DFT results

We ran DFT (r2SCAN) on SrMn2S4 (space group Fdd2) and found that its electron effective mass along c is 0.29 m₀, its me* along a is 0.85 m₀ and its me* along b is 1.1 m₀.
We ran DFT (r2SCAN) on Eu2H3I (space group P-3m1, no. 164) and found that its 5d orbital population per Eu atom (occupied states) is 1.4, its centroid of the occupied Eu 5d PDOS (E_VBM = 0) is -4.98 eV, its 4f orbital population per Eu atom (occupied states) is 6.9, its centroid of the occupied Eu 4f PDOS (E_VBM = 0) is -0.84 eV, its 1s orbital population per H atom (occupied states) is 1.1 and its centroid of the occupied H 1s PDOS (E_VBM = 0) is -4.82 eV.
When Mg2Pt3Al2 intermetallic (space group R-3m, no. 166) is calculated with DFT (r2SCAN), the stiffness coefficient c11 is 248 GPa, the stiffness coefficient c12 is 105 GPa, the stiffness coefficient c13 is 79.0 GPa, the stiffness coefficient c33 is 187 GPa, the stiffness coefficient c44 is 73.2 GPa and the stiffness coefficient c14 is 7.4 GPa.
We ran DFT (r2SCAN) on Ca5Zr3F22 (space group P21212) and found that its first-neighbor distance r(Zr–F) is 2.07 angstrom and its first-neighbor distance r(Ca–F) is 2.25 angstrom.